MgAl2O4 spinel (Fd-3m), vanadium (V, which isn't a vacancy) on Mg's site by DFT-r2SCAN => Bader charge on V for defect charge state q = +3 2.30 e, Bader charge on V for defect charge state q = +2 2.15 e, Bader charge on V for defect charge state q = +1 1.90 e, Bader charge on V for defect charge state q = 0 1.50 e, Bader charge on V for defect charge state q = -1 0.96 e
2H-molybdenum diselenide, vanadium on the molybdenum site by r2SCAN+rVV10 => Bader charge on V for defect charge state q = 0 1.33 e, Bader charge on V for defect charge state q = -1 1.31 e